First-principles data

r2SCAN+rVV10 run on BiCmTe3 (space group R3m) finished: electron DOS effective mass = 0.89 m_0, conduction-band effective DOS at 300 K = 2.1e+19 cm^-3, energy difference from the first conduction band to the next with the same spin = 0.22 eV, exchange splitting between the conduction band minima of the two spin channels = 0.03 eV, hole effective mass = 0.68 m_0, hole DOS mass mdh = 1.5 m_0
r2SCAN+U+rVV10 run on KHg2MnBr8 (space group P-1) finished: electron DOS effective mass = 1.3 m_0, conduction-band effective DOS at 300 K = 3.7e+19 cm^-3, energy difference from the first conduction band to the next with the same spin = 2.13 eV, exchange splitting between the conduction band minima of the two spin channels = 1.58 eV, hole effective mass = 1.6 m_0, hole DOS mass mdh = 2.3 m_0
r²SCAN run on cubic F6Fr2NaSc (space group Fm-3m, No. 225) finished: electron DOS effective mass = 32 m_0, conduction-band effective DOS at 300 K = 4.5e+21 cm^-3, gap to the next-higher conduction band = 0.00 eV, hole effective mass = 5.1 m_0, hole DOS mass mdh = 23 m_0, NV (300 K) = 2.8e+21 cm^-3
r²SCAN run on tetragonal Cu2LuO2ScSe2 (space group P4mm, No. 99) finished: electron DOS effective mass = 3.5 m_0, conduction-band effective DOS at 300 K = 1.6e+20 cm^-3, gap to the next-higher conduction band = 0.69 eV, hole effective mass = 0.79 m_0, hole DOS mass mdh = 3.7 m_0, NV (300 K) = 1.8e+20 cm^-3
r2SCAN+rVV10 run on orthorhombic AgLaS3Sr (space group Pnma, No. 62) finished: electron DOS effective mass = 1.6 m_0, conduction-band effective DOS at 300 K = 5e+19 cm^-3, gap to the next-higher conduction band = 0.00 eV, hole effective mass = 1.3 m_0, hole DOS mass mdh = 2.0 m_0, NV (300 K) = 7e+19 cm^-3
r²SCAN run on SnF3 (space group P42/mcm) finished: electron DOS effective mass = 0.89 m_0, conduction-band effective DOS at 300 K = 2.1e+19 cm^-3, gap to the next-higher conduction band = 1.05 eV, hole effective mass = 1.1 m_0, hole DOS mass mdh = 1.8 m_0, NV (300 K) = 6e+19 cm^-3
r2SCAN+U run on triclinic Mn5O14Si4 (space group P-1, No. 2) finished: electron DOS effective mass = 12 m_0, conduction-band effective DOS at 300 K = 1e+21 cm^-3, energy difference from the first conduction band to the next with the same spin = 0.00 eV, hole DOS mass mdh = 17 m_0, NV (300 K) = 1.8e+21 cm^-3, VB1–VB2 splitting in the spin channel of the VBM = 0.01 eV
r2SCAN+rVV10 run on monoclinic C9H12N4O2S (space group C2/m, No. 12) finished: electron DOS effective mass = 8.6 m_0, conduction-band effective DOS at 300 K = 6.4e+20 cm^-3, gap to the next-higher conduction band = 0.03 eV, hole effective mass = 30 m_0, hole DOS mass mdh = 15 m_0, NV (300 K) = 1.5e+21 cm^-3
r²SCAN run on rhombohedral BaO5Ru (space group R-3c, No. 167) finished: electron DOS effective mass = 4.4 m_0, conduction-band effective DOS at 300 K = 2.3e+20 cm^-3, gap to the next-higher conduction band = 0.00 eV, hole effective mass = 4.1 m_0, hole DOS mass mdh = 12 m_0, NV (300 K) = 9.9e+20 cm^-3
r²SCAN run on triclinic AuF5Mg (space group P-1, No. 2) finished: electron DOS effective mass = 11 m_0, conduction-band effective DOS at 300 K = 8.9e+20 cm^-3, gap to the next-higher conduction band = 3.91 eV, hole effective mass = 3.7 m_0, hole DOS mass mdh = 5.7 m_0, NV (300 K) = 3.4e+20 cm^-3
r2SCAN+rVV10 run on orthorhombic Cl4K2Sr (space group Pbam, No. 55) finished: electron DOS effective mass = 0.48 m_0, conduction-band effective DOS at 300 K = 8.2e+18 cm^-3, gap to the next-higher conduction band = 0.59 eV, hole effective mass = 4.2 m_0, hole DOS mass mdh = 4.3 m_0, NV (300 K) = 2.3e+20 cm^-3
r²SCAN run on AcCdSbO (space group P4/nmm) finished: electron DOS effective mass = 0.32 m_0, conduction-band effective DOS at 300 K = 4.5e+18 cm^-3, gap to the next-higher conduction band = 0.67 eV, hole effective mass = 0.35 m_0, hole DOS mass mdh = 1.5 m_0, NV (300 K) = 4.6e+19 cm^-3
r2SCAN+rVV10 run on C7H13O8N (space group P1) finished: electron DOS effective mass = 8.6 m_0, conduction-band effective DOS at 300 K = 6.3e+20 cm^-3, gap to the next-higher conduction band = 0.36 eV, hole effective mass = 15 m_0, hole DOS mass mdh = 16 m_0, NV (300 K) = 1.6e+21 cm^-3
r²SCAN run on triclinic KNpO8S2 (space group P-1, No. 2) finished: electron DOS effective mass = 21 m_0, conduction-band effective DOS at 300 K = 2.4e+21 cm^-3, energy difference from the first conduction band to the next with the same spin = 0.00 eV, exchange splitting between the conduction band minima of the two spin channels = 0.83 eV, hole DOS mass mdh = 20 m_0, NV (300 K) = 2.3e+21 cm^-3
r²SCAN run on Na2Ag2NpS4 (space group C2/m) finished: electron DOS effective mass = 6.9 m_0, conduction-band effective DOS at 300 K = 4.6e+20 cm^-3, energy difference from the first conduction band to the next with the same spin = 0.00 eV, hole effective mass = 1.4 m_0, hole DOS mass mdh = 1.8 m_0, NV (300 K) = 6.1e+19 cm^-3
r²SCAN run on trigonal AgInMo2O8 (space group P-3m1, No. 164) finished: electron DOS effective mass = 7.3 m_0, conduction-band effective DOS at 300 K = 4.9e+20 cm^-3, gap to the next-higher conduction band = 0.03 eV, hole effective mass = 31 m_0, hole DOS mass mdh = 31 m_0, NV (300 K) = 4.3e+21 cm^-3
r²SCAN run on thortveitite-type Ge2In2O7 (space group C2/m, No. 12) finished: electron DOS effective mass = 0.27 m_0, conduction-band effective DOS at 300 K = 3.5e+18 cm^-3, gap to the next-higher conduction band = 4.44 eV, hole effective mass = 3.2 m_0, hole DOS mass mdh = 5.1 m_0, NV (300 K) = 2.9e+20 cm^-3
r2SCAN+U run on orthorhombic La2NiO4 (space group Cmce, No. 64) finished: electron DOS effective mass = 1.0 m_0, conduction-band effective DOS at 300 K = 2.7e+19 cm^-3, energy difference from the first conduction band to the next with the same spin = 0.65 eV, hole effective mass = 1.1 m_0, hole DOS mass mdh = 2.3 m_0, NV (300 K) = 8.5e+19 cm^-3
r2SCAN+rVV10 run on trigonal Cl6CsThTl (space group P-31c, No. 163) finished: electron DOS effective mass = 1.4 m_0, conduction-band effective DOS at 300 K = 4e+19 cm^-3, gap to the next-higher conduction band = 0.45 eV, hole effective mass = 2.4 m_0, hole DOS mass mdh = 2.0 m_0, NV (300 K) = 7.2e+19 cm^-3
r2SCAN+rVV10 run on trigonal IMgTeTl (space group P3m1, No. 156) finished: electron DOS effective mass = 1.3 m_0, conduction-band effective DOS at 300 K = 3.7e+19 cm^-3, gap to the next-higher conduction band = 0.73 eV, hole effective mass = 0.59 m_0, hole DOS mass mdh = 0.79 m_0, NV (300 K) = 1.8e+19 cm^-3
r²SCAN run on orthorhombic CuF5Ga (space group Immm, No. 71) finished: electron DOS effective mass = 10 m_0, conduction-band effective DOS at 300 K = 7.9e+20 cm^-3, energy difference from the first conduction band to the next with the same spin = 3.91 eV, hole effective mass = 8.6 m_0, hole DOS mass mdh = 25 m_0, NV (300 K) = 3.1e+21 cm^-3
r2SCAN+rVV10 run on RbPbPS4 (space group P212121) finished: electron DOS effective mass = 2.1 m_0, conduction-band effective DOS at 300 K = 7.9e+19 cm^-3, gap to the next-higher conduction band = 0.00 eV, hole effective mass = 3.6 m_0, hole DOS mass mdh = 8.0 m_0, NV (300 K) = 5.7e+20 cm^-3
r²SCAN run on Sc2(TeO3)3 (space group Pnma) finished: electron DOS effective mass = 2.4 m_0, conduction-band effective DOS at 300 K = 9.3e+19 cm^-3, gap to the next-higher conduction band = 0.00 eV, hole effective mass = 3.3 m_0, hole DOS mass mdh = 6.6 m_0, NV (300 K) = 4.2e+20 cm^-3
r2SCAN+rVV10 run on triclinic C32H26Mn2N4O10 (space group P-1, No. 2) finished: electron DOS effective mass = 3.5 m_0, conduction-band effective DOS at 300 K = 1.7e+20 cm^-3, energy difference from the first conduction band to the next with the same spin = 0.13 eV, exchange splitting between the conduction band minima of the two spin channels = 0.10 eV, hole effective mass = 18 m_0, hole DOS mass mdh = 6.2 m_0